Simulation summary

Compound	Case	Functional	Remark	Nuclear quadrupole coupling constant C_Q of ⁷¹Ga [MHz]
a-InGaZnO4 obtained at a quenching rate of 3 K ps⁻¹	Ga atom (bonded to 4 O; 3.79 Å from the defect) at an O vacancy holding one H (charge -1; as H on metal; the missing O was bonded to 2 In and 1 Zn; nearest metals Zn at 1.4 Å, Ga at 1.5 Å, In at 2.4 Å, Zn at 2.9 Å and Zn at 3.5 Å)	LAK on r2SCAN geometries	such values missed their lab check; a learned potential made the glass; metals trap two of the electrons, and in HSE06 such forms are almost never as stable as charge +1	12.5